Computed values

With r2SCAN, we obtain for Mn incorporated on the Fe sublattice in FeIrO$_4$ [#109] (1 in 4) (remark: doubtful) a density of states within about 0.4 eV of the Fermi level of 0.348 states/eV per atom and a net spin moment of the cell of 1.515 μB.

With r2SCAN+rVV10, we obtain for Ag incorporated on the Pd sublattice (next to 4 Cu, 4 In and 3 Ni) in PdNiCuIn$_2$ [#156] (25% Ag) a density of states within about 0.4 eV of the Fermi level of 0.447 states/eV per atom.

Calculations on Co$_3$Pd$_2$ [#156] with PBEsol+SOC yield a density of states within about 0.4 eV of the Fermi level of 1.058 states/eV per atom, a largest spin moment on one atom of 1.932 μB and a largest orbital moment on one atom, in size of 0.101 μB.

With WC, we obtain for a La-for-Sr substitution in tetragonal Sr2CoMoO6 (site fraction 1/6) (remark: not the ground state) a density of states within about 0.4 eV of the Fermi level of 0.310 states/eV per atom, a spin polarisation near the Fermi level of -84.02 %, a net spin moment of the cell of 8 μB and a largest spin moment on one atom of 2.485 μB.

With LDA, we obtain for Te incorporated on the B sublattice in hexagonal hafnium diboride (1 in 16) a density of states within about 0.4 eV of the Fermi level of 0.265 states/eV per atom.

Calculations on a neutral Pt-on-Zn antisite in ScPt2Zn [I4/mmm] (32-atom cell) with HSE03 yield a density of states within about 0.4 eV of the Fermi level of 0.245 states/eV per atom.

Calculations on In$_8$N$_2$As$_4$BiSb [#8] with PBEsol yield a density of states within about 0.4 eV of the Fermi level of 0.177 states/eV per atom and an energy of mixing from In4NAs2Sb and In4NAs2Bi in the P3m1 structure of 0.672 meV/atom.

Calculations on Sc$_3$PtGa$_2$Al$_3$ [#189] with PBEsol yield a density of states within about 0.4 eV of the Fermi level of 0.293 states/eV per atom.

Calculations on Ge incorporated on the Sn sublattice in La$_3$RhAl$_3$Sn$_2$ [#157] (1 in 6) with PBEsol yield a density of states within about 0.4 eV of the Fermi level of 0.479 states/eV per atom.

With LDA, we obtain for Sr$_2$Ni$_2$SnGe$_3$ [#8] a density of states within about 0.4 eV of the Fermi level of 0.504 states/eV per atom.

Calculations on Co$_7$Ni [#71] with PBEsol yield a density of states within about 0.4 eV of the Fermi level of 1.118 states/eV per atom, a spin polarisation near the Fermi level of -62.48 % and a largest spin moment on one atom of 1.666 μB.

With HSE06, we obtain for Cd incorporated on the Mg sublattice in MgLaY [#107] (1 in 9) a density of states within about 0.4 eV of the Fermi level of 0.991 states/eV per atom.

Calculations on Hf substituting for Co in delafossite PdCoO2 [R-3m] (1 in 7) with r2SCAN yield a density of states within about 0.4 eV of the Fermi level of 0.317 states/eV per atom.

With SCAN+rVV10, we obtain for V2IrCo2 [P4/mbm] a density of states within about 0.4 eV of the Fermi level of 0.857 states/eV per atom.

Calculations on SrPdAgSi$_2$ [#119] with HSE06 yield a density of states within about 0.4 eV of the Fermi level of 0.341 states/eV per atom.

Calculations on B2 PdMg with PBEsol yield a density of states within about 0.4 eV of the Fermi level of 0.383 states/eV per atom, an elastic constant C11 of 96.79 GPa, an elastic constant C12 of 109.6 GPa and an elastic constant C44 of 65.94 GPa.

Calculations on Pt incorporated on the Co sublattice (12-fold site) in Co$_2$Al$_5$ [#194] (1 in 8) with HSE06 yield a density of states within about 0.4 eV of the Fermi level of 0.193 states/eV per atom.

With HSE06, we obtain for a neutral Ca vacancy in CaNi2Ga2 [I4/mmm] (25-atom cell) a density of states within about 0.4 eV of the Fermi level of 0.421 states/eV per atom.

With r2SCAN, we obtain for Y incorporated on the Ti sublattice in NiAs-type titanium monoselenide [#194] (1 in 18) a density of states within about 0.4 eV of the Fermi level of 0.707 states/eV per atom.

With r2SCAN, we obtain for a neutral interstitial H atom in Ta$_2$V$_2$CN$_3$ [#156] (32-atom cell) a density of states within about 0.4 eV of the Fermi level of 0.577 states/eV per atom.

With HSE06, we obtain for a neutral Si self-interstitial in La$_2$Pt$_4$AlSi$_3$ [#21] (30-atom cell) a density of states within about 0.4 eV of the Fermi level of 0.351 states/eV per atom.

With LDA, we obtain for Sc3CoAl5 [Amm2] a density of states within about 0.4 eV of the Fermi level of 0.558 states/eV per atom.

Calculations on a neutral vacancy on the Mo sublattice in Ti$_6$MoCu [#139] (32-atom cell) with r2SCAN+SOC yield a density of states within about 0.4 eV of the Fermi level of 1.268 states/eV per atom.

With LDA, we obtain for a neutral Ag-on-Ga antisite (5-fold site) in Sr2AgGa3Ge4 [P-4m2] (30-atom cell) a density of states within about 0.4 eV of the Fermi level of 0.339 states/eV per atom.